{"formula": "Fe2Zn2Ge", "sg": "P-3m1", "xc": "GGA-PBEsol", "net moment [μB/atom]": 0.71}